We ran B3LYP-D4/C-PCM with no outer waters on aqueous [Rh(C2H7NO)(H2O)4]³⁺ (octahedral, singlet, ligand bound by 1 alcohol OH and 1 amine N, protonated at coordinated alcohol O; ligand, in any protonation state: ethanolamine) (remark: a structure keeps a stray imaginary mode) and found that its Rh–N coordination bond length for the ligand's amine group is 2.028 angstrom, its bond length from Rh to the ligand's alcohol OH is 2.039 angstrom, its shortest Rh–OH2 bond length is 2.047 angstrom and its longest Rh–OH2 bond length is 2.102 angstrom.